| Compound | Space group | Theory | Electrons per atom (filled shells, Sn 5p) | Electrons per atom (filled shells, Te 5s) | Band centre from the valence band top (filled shells, Te 5s) [eV] | Electrons per atom (filled shells, Te 5p) | Band centre from the valence band top (filled shells, Te 5p) [eV] |
|---|---|---|---|---|---|---|---|
| SnZnAg$_{2}$Te$_{4}$ | I$\bar{4}$ | r²SCAN+rVV10 | 2.2 | 1.8 | -11.44 | 4.6 | -2.77 |